Relaxed structures from a DFT study of Ni at the coincidence interface of Rh(111) with Ti(0001)

They can include metastable forms and reference structures, such as a clean host or a free molecule. Learned potentials proposed many of the starting structures, and made any amorphous part.

A periodic cell (NiRh96Ti52), relaxed in r2SCAN with the first 29 atoms held:
149
Lattice="10.749 0 0 -5.3745 9.3089 0 -5.3745 3.103 22.1486" pbc="T T T"
Ti -4.969 7.659 18.939
Ti -3.785 2.795 19.011
Ti -0.864 3.446 18.991
Ti 2.001 4.011 18.991
Ti 4.849 4.749 19.002
Ti -2.893 5.594 19.023
Ti 0.08 6.21 18.991
Ti 2.954 6.893 19.023
Ti -1.983 8.308 19.002
Ti 0.976 9.065 19.011
Ti -7.024 9.92 19.002
Ti -4.219 10.489 19.023
Ti -1.349 11.116 19.011
Rh 0.406 4.556 21.026
Rh -6.277 6.887 21.047
Rh -3.647 6.912 21.047
Rh -4.983 9.177 21.047
Rh -2.258 4.454 21.055
Rh -4.87 4.568 21.092
Rh 3.139 4.638 21.051
Rh -1.033 6.882 21.051
Rh 1.65 6.914 21.055
Rh -7.695 9.118 21.092
Rh -2.342 9.29 21.092
Rh -6.264 11.456 21.051
Rh -3.549 11.609 21.055
Rh 0.303 9.237 21.178
Rh -8.971 11.435 21.178
Rh -0.864 11.614 21.178
Rh 1.762 0.659 1.214
Rh 4.44 0.671 1.186
Rh 7.108 0.71 1.188
Rh 9.799 0.724 1.215
Rh 0.403 3.012 1.188
Rh 3.077 2.989 1.182
Rh 5.741 3.002 1.181
Rh 8.428 3.024 1.184
Rh -0.959 5.327 1.188
Rh 4.383 5.326 1.214
Rh 7.07 5.327 1.213
Rh 1.728 5.353 1.189
Rh -2.265 7.64 1.218
Rh 0.411 7.679 1.186
Rh 3.084 7.705 1.214
Rh 5.764 7.667 1.252
Rh 1.728 2.24 3.381
Rh 4.408 2.235 3.374
Rh -0.964 2.26 3.379
Rh 7.09 2.252 3.375
Rh -2.311 4.569 3.385
Rh 0.381 4.57 3.387
Rh 3.054 4.56 3.381
Rh 5.738 4.559 3.381
Rh -3.646 6.883 3.391
Rh -0.949 6.886 3.384
Rh 1.724 6.899 3.387
Rh 4.401 6.894 3.39
Rh -4.988 9.23 3.388
Rh -2.292 9.212 3.383
Rh 0.388 9.223 3.378
Rh 3.066 9.241 3.382
Rh 0.386 1.479 5.548
Rh 5.738 6.108 5.545
Rh -3.65 8.444 5.541
Rh 4.392 8.461 5.541
Rh 3.076 1.477 5.558
Rh 5.741 1.47 5.561
Rh 8.429 1.476 5.555
Rh -0.966 3.792 5.574
Rh 1.723 3.805 5.574
Rh 4.399 3.799 5.568
Rh 7.086 3.784 5.568
Rh -2.316 6.106 5.567
Rh 0.366 6.124 5.578
Rh 3.046 6.135 5.566
Rh -0.973 8.445 5.567
Rh 1.699 8.462 5.568
Rh -3.678 5.321 7.743
Rh 4.369 5.374 7.744
Rh -2.339 7.641 7.734
Rh -5.021 7.657 7.663
Rh 3.012 7.712 7.74
Rh -6.333 10.024 7.694
Rh -3.63 10.013 7.698
Rh -2.31 3.022 7.763
Rh 0.386 3.037 7.757
Rh 3.05 3.042 7.776
Rh 5.724 3.025 7.768
Rh -0.982 5.337 7.767
Rh 1.696 5.371 7.77
Rh 0.341 7.671 7.777
Rh -0.984 9.985 7.768
Rh 1.7 10.028 7.76
Ni -4.924 9.179 9.616
Rh 4.356 7.058 9.93
Rh 1.761 2.182 10.037
Rh 4.405 2.211 10.035
Rh -0.892 2.252 9.995
Rh 5.637 4.567 10.041
Rh -3.78 6.859 9.956
Rh -2.346 9.145 10.029
Rh 3.081 9.347 9.967
Rh 7.045 2.269 10.073
Rh -2.381 4.526 10.065
Rh 0.392 4.591 10.051
Rh 3.028 4.687 10.059
Rh -1.065 6.864 10.057
Rh 1.647 6.993 10.092
Rh 0.352 9.268 10.086
Ti -5.495 9.609 11.664
Ti 3.739 3.473 12.029
Ti -1.043 5.111 12.028
Ti -2.123 2.322 12.111
Ti 0.813 2.974 12.081
Ti -4.017 4.412 12.132
Ti 4.642 6.335 12.059
Ti -3.124 7.265 12.083
Ti -0.295 7.934 12.14
Ti 2.567 8.489 12.095
Ti -2.475 10.091 12.12
Ti 1.813 5.701 12.184
Ti 0.508 10.778 12.188
Rh -5.164 8.423 13.675
Ti -0.731 3.364 14.364
Ti 2.103 3.977 14.385
Ti 4.704 4.519 14.384
Ti -2.416 5.458 14.351
Ti 0.165 6.222 14.381
Ti 3.072 7.027 14.441
Ti -2.104 8.379 14.441
Ti 0.925 9.087 14.415
Ti -7.115 9.901 14.369
Ti -4.063 10.563 14.377
Ti -1.23 11.128 14.417
Ti -3.704 2.746 14.458
Ti -4.545 6.28 14.459
Ti -5.38 9.224 16.554
Ti -4.12 4.458 16.727
Ti 1.712 5.724 16.739
Ti -6.209 6.391 16.737
Ti -3.233 7.192 16.745
Ti -0.377 7.919 16.717
Ti 2.503 8.599 16.733
Ti -2.499 10.039 16.743
Ti -7.437 11.509 16.745
Ti 0.795 2.84 16.758
Ti 3.733 3.517 16.79
Ti -1.192 5.039 16.789
Ti 0.425 10.772 16.757

A periodic cell (NiRh95Ti52), relaxed in r2SCAN with the first 29 atoms held:
148
Lattice="10.749 0 0 -5.3745 9.3089 0 -5.3745 3.103 22.1486" pbc="T T T"
Ti -4.969 7.659 18.939
Ti -3.785 2.795 19.011
Ti -0.864 3.446 18.991
Ti 2.001 4.011 18.991
Ti 4.849 4.749 19.002
Ti -2.893 5.594 19.023
Ti 0.08 6.21 18.991
Ti 2.954 6.893 19.023
Ti -1.983 8.308 19.002
Ti 0.976 9.065 19.011
Ti -7.024 9.92 19.002
Ti -4.219 10.489 19.023
Ti -1.349 11.116 19.011
Rh 0.406 4.556 21.026
Rh -6.277 6.887 21.047
Rh -3.647 6.912 21.047
Rh -4.983 9.177 21.047
Rh -2.258 4.454 21.055
Rh -4.87 4.568 21.092
Rh 3.139 4.638 21.051
Rh -1.033 6.882 21.051
Rh 1.65 6.914 21.055
Rh -7.695 9.118 21.092
Rh -2.342 9.29 21.092
Rh -6.264 11.456 21.051
Rh -3.549 11.609 21.055
Rh 0.303 9.237 21.178
Rh -8.971 11.435 21.178
Rh -0.864 11.614 21.178
Rh 1.781 0.635 1.221
Rh 4.46 0.645 1.192
Rh 7.129 0.683 1.196
Rh 9.821 0.701 1.226
Rh 0.422 2.988 1.195
Rh 3.098 2.962 1.192
Rh 5.763 2.976 1.196
Rh 8.449 3 1.195
Rh -0.943 5.303 1.194
Rh 1.748 5.327 1.194
Rh 4.405 5.3 1.223
Rh 7.09 5.304 1.221
Rh -2.248 7.617 1.223
Rh 0.43 7.655 1.191
Rh 3.106 7.681 1.221
Rh 5.784 7.644 1.26
Rh -0.93 2.218 3.396
Rh 1.757 2.197 3.4
Rh 4.438 2.189 3.391
Rh 7.126 2.207 3.392
Rh -2.278 4.528 3.396
Rh 0.411 4.529 3.396
Rh 3.084 4.519 3.39
Rh 5.772 4.519 3.395
Rh -3.614 6.848 3.404
Rh -0.92 6.848 3.394
Rh 1.755 6.859 3.393
Rh 4.434 6.858 3.402
Rh -4.956 9.192 3.407
Rh -2.261 9.173 3.398
Rh 0.418 9.182 3.388
Rh 3.101 9.201 3.397
Rh 0.428 1.424 5.587
Rh 3.111 1.421 5.59
Rh 5.79 1.411 5.582
Rh 8.482 1.414 5.584
Rh -0.926 3.739 5.59
Rh 4.441 3.738 5.572
Rh 7.131 3.725 5.58
Rh 1.758 3.754 5.588
Rh -2.276 6.056 5.581
Rh 0.404 6.075 5.588
Rh 3.087 6.08 5.567
Rh 5.785 6.061 5.56
Rh -3.606 8.398 5.573
Rh -0.93 8.396 5.586
Rh 1.747 8.406 5.579
Rh 4.445 8.406 5.568
Rh -3.619 5.243 7.75
Rh 4.425 5.296 7.721
Rh -4.955 7.607 7.711
Rh 3.087 7.636 7.744
Rh -2.251 2.945 7.783
Rh 5.781 2.946 7.777
Rh 0.431 2.971 7.787
Rh 3.096 2.982 7.785
Rh -0.933 5.27 7.785
Rh 1.737 5.303 7.776
Rh -2.284 7.578 7.766
Rh 0.4 7.605 7.79
Rh -6.263 9.948 7.763
Rh -3.591 9.947 7.775
Rh -0.924 9.928 7.785
Rh 1.78 9.944 7.79
Ni 4.435 6.866 9.71
Rh 5.676 4.484 9.995
Rh 3.088 4.638 10.042
Rh -3.725 6.719 9.975
Rh -4.874 9.07 9.992
Rh -2.223 9.091 10.046
Rh -0.827 2.134 10.071
Rh 4.452 2.149 10.077
Rh 1.839 2.182 10.08
Rh 7.111 2.152 10.082
Rh -2.31 4.419 10.07
Rh 0.417 4.527 10.098
Rh -0.998 6.784 10.077
Rh 1.767 6.93 10.067
Rh 0.431 9.189 10.073
Rh 3.195 9.171 10.06
Ti 4.557 6.494 11.942
Ti -2.153 2.313 12.097
Ti 0.739 2.964 12.13
Ti 3.718 3.614 12.095
Ti -4.056 4.488 12.098
Ti -1.205 5.159 12.127
Ti 1.666 5.719 12.128
Ti -3.258 7.393 12.106
Ti -0.379 7.986 12.11
Ti -5.554 9.488 12.136
Ti -2.569 10.173 12.124
Ti 2.386 8.636 12.156
Ti 0.378 10.848 12.175
Ti 4.92 4.87 14.344
Ti 2.927 6.994 14.344
Ti -5.006 7.696 14.321
Ti -3.763 2.743 14.415
Ti -0.867 3.427 14.379
Ti 2.047 4.104 14.394
Ti -2.898 5.602 14.382
Ti 0.014 6.309 14.388
Ti -2.048 8.45 14.414
Ti 0.808 9.16 14.444
Ti -7.093 9.918 14.424
Ti -4.164 10.56 14.389
Ti -1.274 11.292 14.43
Ti 0.785 2.887 16.738
Ti 3.728 3.607 16.733
Ti -4.15 4.401 16.701
Ti -1.255 5.087 16.736
Ti 1.673 5.773 16.735
Ti -6.209 6.466 16.681
Ti -3.312 7.235 16.688
Ti -0.414 7.944 16.744
Ti 2.504 8.591 16.706
Ti -5.411 9.355 16.689
Ti -2.541 10.066 16.716
Ti -7.492 11.521 16.739
Ti 0.403 10.787 16.771

A periodic cell (NiRh95Ti52, net moment 1.2 μB), relaxed in r2SCAN with the first 29 atoms held:
148
Lattice="10.749 0 0 -5.3745 9.3089 0 -5.3745 3.103 22.1486" pbc="T T T"
Ti -4.969 7.659 18.939
Ti -3.785 2.795 19.011
Ti -0.864 3.446 18.991
Ti 2.001 4.011 18.991
Ti 4.849 4.749 19.002
Ti -2.893 5.594 19.023
Ti 0.08 6.21 18.991
Ti 2.954 6.893 19.023
Ti -1.983 8.308 19.002
Ti 0.976 9.065 19.011
Ti -7.024 9.92 19.002
Ti -4.219 10.489 19.023
Ti -1.349 11.116 19.011
Rh 0.406 4.556 21.026
Rh -6.277 6.887 21.047
Rh -3.647 6.912 21.047
Rh -4.983 9.177 21.047
Rh -2.258 4.454 21.055
Rh -4.87 4.568 21.092
Rh 3.139 4.638 21.051
Rh -1.033 6.882 21.051
Rh 1.65 6.914 21.055
Rh -7.695 9.118 21.092
Rh -2.342 9.29 21.092
Rh -6.264 11.456 21.051
Rh -3.549 11.609 21.055
Rh 0.303 9.237 21.178
Rh -8.971 11.435 21.178
Rh -0.864 11.614 21.178
Rh 1.775 0.653 1.221
Rh 4.452 0.664 1.198
Rh 7.127 0.7 1.199
Rh 9.816 0.718 1.223
Rh 0.418 3.005 1.193
Rh 3.092 2.981 1.19
Rh 5.759 2.998 1.198
Rh 8.445 3.017 1.191
Rh -0.946 5.321 1.193
Rh 1.743 5.345 1.193
Rh 4.399 5.319 1.222
Rh 7.086 5.323 1.221
Rh -2.252 7.635 1.223
Rh 0.426 7.672 1.191
Rh 3.101 7.697 1.221
Rh 5.779 7.661 1.261
Rh -0.938 2.245 3.392
Rh 1.75 2.226 3.395
Rh 4.432 2.221 3.388
Rh 7.118 2.238 3.387
Rh 3.078 4.549 3.392
Rh -2.286 4.557 3.395
Rh 0.405 4.557 3.395
Rh 5.764 4.551 3.397
Rh -3.624 6.876 3.406
Rh -0.926 6.875 3.392
Rh 1.75 6.887 3.395
Rh 4.428 6.886 3.406
Rh -4.964 9.217 3.406
Rh -2.27 9.2 3.398
Rh 0.415 9.211 3.387
Rh 3.096 9.228 3.398
Rh 0.419 1.459 5.577
Rh 3.105 1.46 5.579
Rh 5.779 1.454 5.578
Rh 8.469 1.452 5.578
Rh -0.935 3.773 5.586
Rh 1.752 3.79 5.586
Rh 4.436 3.786 5.577
Rh 7.121 3.767 5.58
Rh -2.286 6.094 5.576
Rh 0.395 6.108 5.586
Rh 3.08 6.12 5.577
Rh 5.774 6.111 5.581
Rh -3.626 8.431 5.581
Rh -0.942 8.435 5.577
Rh 1.737 8.445 5.579
Rh 4.44 8.439 5.581
Rh -3.631 5.298 7.743
Rh 4.416 5.366 7.742
Rh -2.301 7.624 7.74
Ni -4.971 7.659 7.681
Rh 3.065 7.682 7.744
Rh -6.275 9.988 7.741
Rh -3.595 10 7.743
Rh -2.26 2.992 7.781
Rh 0.427 3.014 7.781
Rh 3.093 3.032 7.782
Rh 5.767 3.008 7.777
Rh -0.943 5.309 7.781
Rh 1.731 5.348 7.782
Rh 0.382 7.647 7.78
Rh -0.936 9.974 7.776
Rh 1.756 9.997 7.777
Rh -3.714 6.838 9.879
Rh 4.434 6.985 9.884
Rh -4.887 9.163 9.88
Rh 5.69 4.556 10.026
Rh -2.237 9.136 10.025
Rh 3.132 9.293 10.025
Rh -0.841 2.198 10.065
Rh 1.839 2.228 10.076
Rh 4.456 2.205 10.069
Rh 7.089 2.225 10.069
Rh -2.33 4.481 10.078
Rh 0.405 4.558 10.092
Rh 3.072 4.659 10.064
Rh -1.018 6.817 10.064
Rh 1.703 6.964 10.077
Rh 0.414 9.243 10.069
Ti -2.137 2.219 12.098
Ti 0.738 2.902 12.13
Ti 3.703 3.517 12.097
Ti -4.051 4.35 12.121
Ti -1.188 5.093 12.131
Ti 1.674 5.664 12.129
Ti 4.572 6.316 12.071
Ti -3.201 7.276 12.069
Ti -0.341 7.925 12.098
Ti 2.464 8.511 12.121
Ti -5.519 9.374 12.071
Ti -2.561 10.105 12.122
Ti 0.411 10.759 12.175
Ti -4.966 7.656 14.319
Ti -3.735 2.667 14.428
Ti -0.862 3.37 14.386
Ti 2.068 4.045 14.384
Ti 4.938 4.752 14.399
Ti -2.909 5.541 14.371
Ti 0.021 6.246 14.385
Ti 2.922 6.933 14.371
Ti -2.028 8.376 14.399
Ti 0.846 9.086 14.428
Ti -7.06 9.841 14.399
Ti -4.163 10.495 14.371
Ti -1.259 11.218 14.427
Ti 0.795 2.86 16.736
Ti 3.724 3.572 16.739
Ti -4.128 4.368 16.709
Ti -1.256 5.064 16.736
Ti 1.677 5.739 16.735
Ti -6.197 6.443 16.685
Ti -3.303 7.202 16.685
Ti -0.402 7.92 16.739
Ti 2.511 8.575 16.708
Ti -5.407 9.329 16.685
Ti -2.541 10.031 16.708
Ti -7.48 11.481 16.74
Ti 0.405 10.761 16.769

A periodic cell (NiRh95Ti52, net moment 1.4 μB), relaxed in r2SCAN with the first 29 atoms held:
148
Lattice="10.749 0 0 -5.3745 9.3089 0 -5.3745 3.103 22.1486" pbc="T T T"
Ti -4.969 7.659 18.939
Ti -3.785 2.795 19.011
Ti -0.864 3.446 18.991
Ti 2.001 4.011 18.991
Ti 4.849 4.749 19.002
Ti -2.893 5.594 19.023
Ti 0.08 6.21 18.991
Ti 2.954 6.893 19.023
Ti -1.983 8.308 19.002
Ti 0.976 9.065 19.011
Ti -7.024 9.92 19.002
Ti -4.219 10.489 19.023
Ti -1.349 11.116 19.011
Rh 0.406 4.556 21.026
Rh -6.277 6.887 21.047
Rh -3.647 6.912 21.047
Rh -4.983 9.177 21.047
Rh -2.258 4.454 21.055
Rh -4.87 4.568 21.092
Rh 3.139 4.638 21.051
Rh -1.033 6.882 21.051
Rh 1.65 6.914 21.055
Rh -7.695 9.118 21.092
Rh -2.342 9.29 21.092
Rh -6.264 11.456 21.051
Rh -3.549 11.609 21.055
Rh 0.303 9.237 21.178
Rh -8.971 11.435 21.178
Rh -0.864 11.614 21.178
Rh 1.774 0.656 1.222
Rh 4.453 0.668 1.193
Rh 7.122 0.704 1.194
Rh 9.815 0.72 1.223
Rh 0.416 3.008 1.192
Rh 3.091 2.984 1.19
Rh 5.755 2.997 1.199
Rh 8.446 3.019 1.199
Rh -0.947 5.325 1.193
Rh 1.741 5.349 1.193
Rh 4.396 5.323 1.222
Rh 7.085 5.328 1.226
Rh -2.253 7.639 1.224
Rh 0.424 7.677 1.192
Rh 3.099 7.702 1.22
Rh 5.777 7.664 1.259
Rh -0.94 2.25 3.394
Rh 1.748 2.23 3.395
Rh 4.427 2.227 3.389
Rh 7.114 2.242 3.388
Rh -2.289 4.562 3.396
Rh 0.403 4.562 3.395
Rh 3.075 4.554 3.393
Rh 5.76 4.554 3.395
Rh -3.626 6.88 3.405
Rh -0.929 6.882 3.393
Rh 1.746 6.892 3.395
Rh 4.423 6.891 3.405
Rh -4.965 9.224 3.404
Rh -2.273 9.208 3.398
Rh 0.41 9.217 3.39
Rh 3.09 9.233 3.396
Rh 0.422 1.464 5.584
Rh 3.09 1.463 5.593
Rh 5.77 1.462 5.578
Rh 8.466 1.463 5.576
Rh -0.939 3.778 5.584
Rh 1.748 3.792 5.585
Rh 4.428 3.789 5.58
Rh 7.117 3.773 5.583
Rh -2.29 6.1 5.577
Rh 0.39 6.114 5.586
Rh 3.074 6.125 5.578
Rh 5.771 6.11 5.568
Rh -0.949 8.442 5.58
Rh -3.622 8.451 5.577
Rh 1.73 8.452 5.582
Rh 4.429 8.454 5.568
Rh -3.637 5.306 7.75
Rh -2.301 7.64 7.748
Rh -4.973 7.671 7.705
Rh -6.268 10.006 7.74
Ni -3.584 10.014 7.726
Rh -2.263 3.003 7.778
Rh 0.431 3.016 7.773
Rh 3.083 3.035 7.777
Rh 5.758 3.014 7.778
Rh -0.943 5.317 7.778
Rh 1.729 5.352 7.78
Rh 4.405 5.369 7.754
Rh 0.376 7.657 7.78
Rh 3.058 7.693 7.751
Rh -0.957 9.982 7.777
Rh 1.749 10.008 7.776
Rh -3.705 6.836 9.942
Rh -4.849 9.227 9.868
Rh 1.838 2.224 10.033
Rh 5.684 4.562 10.028
Rh 4.405 7.017 9.96
Rh -2.234 9.146 10.01
Rh 3.124 9.321 10.019
Rh -0.841 2.211 10.055
Rh 4.452 2.211 10.068
Rh 7.084 2.24 10.069
Rh -2.333 4.491 10.065
Rh 0.408 4.566 10.092
Rh 3.072 4.672 10.068
Rh -1.017 6.822 10.063
Rh 1.695 6.972 10.063
Rh 0.419 9.253 10.074
Ti -2.123 2.197 12.097
Ti 0.751 2.885 12.108
Ti 3.714 3.505 12.091
Ti -4.032 4.336 12.119
Ti -1.178 5.079 12.126
Ti 1.683 5.656 12.127
Ti 4.605 6.295 12.107
Ti -3.19 7.27 12.116
Ti -0.334 7.92 12.093
Ti 2.48 8.48 12.108
Ti -5.523 9.316 12.056
Ti -2.551 10.093 12.107
Ti 0.427 10.751 12.177
Ti -4.961 7.653 14.34
Ti -3.723 2.658 14.429
Ti -0.844 3.357 14.381
Ti 2.075 4.031 14.375
Ti 4.952 4.728 14.406
Ti -2.901 5.519 14.381
Ti 0.023 6.238 14.38
Ti 2.926 6.918 14.377
Ti -2.009 8.377 14.408
Ti 0.861 9.072 14.424
Ti -7.053 9.823 14.393
Ti -4.157 10.481 14.358
Ti -1.254 11.206 14.424
Ti 0.801 2.854 16.733
Ti 3.725 3.567 16.739
Ti -4.125 4.361 16.714
Ti -1.251 5.058 16.736
Ti 1.676 5.732 16.735
Ti -6.194 6.434 16.688
Ti -3.295 7.196 16.688
Ti -0.393 7.915 16.74
Ti 2.518 8.572 16.708
Ti -5.405 9.331 16.683
Ti -2.541 10.028 16.707
Ti -7.476 11.475 16.738
Ti 0.405 10.755 16.767

A periodic cell (NiRh95Ti52, net moment 1.4 μB), relaxed in r2SCAN with the first 29 atoms held:
148
Lattice="10.749 0 0 -5.3745 9.3089 0 -5.3745 3.103 22.1486" pbc="T T T"
Ti -4.969 7.659 18.939
Ti -3.785 2.795 19.011
Ti -0.864 3.446 18.991
Ti 2.001 4.011 18.991
Ti 4.849 4.749 19.002
Ti -2.893 5.594 19.023
Ti 0.08 6.21 18.991
Ti 2.954 6.893 19.023
Ti -1.983 8.308 19.002
Ti 0.976 9.065 19.011
Ti -7.024 9.92 19.002
Ti -4.219 10.489 19.023
Ti -1.349 11.116 19.011
Rh 0.406 4.556 21.026
Rh -6.277 6.887 21.047
Rh -3.647 6.912 21.047
Rh -4.983 9.177 21.047
Rh -2.258 4.454 21.055
Rh -4.87 4.568 21.092
Rh 3.139 4.638 21.051
Rh -1.033 6.882 21.051
Rh 1.65 6.914 21.055
Rh -7.695 9.118 21.092
Rh -2.342 9.29 21.092
Rh -6.264 11.456 21.051
Rh -3.549 11.609 21.055
Rh 0.303 9.237 21.178
Rh -8.971 11.435 21.178
Rh -0.864 11.614 21.178
Rh 1.777 0.656 1.22
Rh 4.455 0.669 1.194
Rh 7.123 0.703 1.2
Rh 9.819 0.718 1.229
Rh 0.419 3.008 1.192
Rh 3.093 2.984 1.191
Rh 5.758 2.999 1.193
Rh 8.445 3.022 1.197
Rh -0.945 5.325 1.193
Rh 1.743 5.349 1.193
Rh 4.399 5.322 1.223
Rh 7.085 5.325 1.219
Rh -2.252 7.639 1.226
Rh 0.426 7.676 1.192
Rh 3.101 7.701 1.22
Rh 5.78 7.663 1.259
Rh 1.751 2.231 3.394
Rh 4.432 2.226 3.389
Rh 7.119 2.242 3.388
Rh -0.938 2.251 3.392
Rh -2.285 4.562 3.394
Rh 0.405 4.563 3.395
Rh 3.079 4.555 3.392
Rh 5.765 4.555 3.396
Rh -3.62 6.88 3.405
Rh -0.927 6.881 3.394
Rh 1.749 6.891 3.396
Rh 4.427 6.89 3.405
Rh -4.962 9.224 3.405
Rh -2.268 9.204 3.397
Rh 0.413 9.216 3.391
Rh 3.093 9.233 3.397
Rh 0.42 1.465 5.576
Rh 3.107 1.466 5.578
Rh 5.781 1.459 5.577
Rh 8.47 1.462 5.58
Rh -0.937 3.782 5.584
Rh 1.752 3.796 5.584
Rh 4.435 3.793 5.579
Rh 7.125 3.776 5.579
Rh -2.284 6.11 5.588
Rh 0.392 6.116 5.587
Rh 3.078 6.126 5.579
Rh 5.777 6.11 5.569
Rh -3.609 8.436 5.575
Rh -0.948 8.434 5.589
Rh 1.734 8.451 5.582
Rh 4.435 8.452 5.568
Rh -3.627 5.31 7.743
Ni -2.29 7.629 7.729
Rh -4.955 7.67 7.709
Rh -3.581 10 7.741
Rh -2.259 3.005 7.78
Rh 0.427 3.023 7.776
Rh 3.095 3.039 7.779
Rh 5.77 3.017 7.779
Rh -0.943 5.327 7.773
Rh 1.728 5.355 7.78
Rh 4.413 5.37 7.754
Rh 0.37 7.653 7.778
Rh 3.062 7.692 7.751
Rh -6.273 10.005 7.752
Rh -0.935 9.98 7.769
Rh 1.753 10.005 7.778
Rh -3.68 6.836 9.89
Rh -4.865 9.198 9.943
Rh 5.685 4.56 10.039
Rh -1.029 6.825 10.036
Rh 4.41 7.001 9.955
Rh -2.231 9.117 9.964
Rh 3.126 9.313 10.027
Rh -0.843 2.21 10.06
Rh 1.843 2.242 10.057
Rh 4.457 2.208 10.068
Rh 7.085 2.234 10.069
Rh -2.335 4.493 10.066
Rh 0.408 4.563 10.095
Rh 3.073 4.666 10.059
Rh 1.697 6.968 10.071
Rh 0.409 9.246 10.071
Ti -2.139 2.201 12.097
Ti 0.738 2.883 12.126
Ti 3.702 3.501 12.091
Ti -4.044 4.33 12.123
Ti -1.183 5.085 12.12
Ti 1.679 5.654 12.128
Ti 4.591 6.294 12.107
Ti -3.22 7.276 12.079
Ti -0.343 7.907 12.087
Ti 2.465 8.487 12.115
Ti -5.536 9.333 12.112
Ti -2.573 10.092 12.074
Ti 0.414 10.743 12.178
Ti -4.963 7.638 14.347
Ti -3.734 2.658 14.431
Ti -0.86 3.359 14.381
Ti 2.069 4.039 14.38
Ti 4.94 4.728 14.408
Ti -2.905 5.529 14.371
Ti 0.019 6.235 14.379
Ti 2.922 6.927 14.376
Ti -2.026 8.379 14.386
Ti 0.848 9.069 14.427
Ti -7.074 9.834 14.408
Ti -4.149 10.485 14.368
Ti -1.267 11.199 14.417
Ti 0.795 2.856 16.734
Ti 3.722 3.562 16.738
Ti -4.127 4.367 16.71
Ti -1.255 5.056 16.735
Ti 1.676 5.735 16.735
Ti -6.202 6.433 16.689
Ti -3.294 7.198 16.685
Ti -0.404 7.917 16.738
Ti 2.512 8.57 16.711
Ti -5.41 9.329 16.686
Ti -2.539 10.023 16.706
Ti -7.481 11.478 16.741
Ti 0.403 10.757 16.767
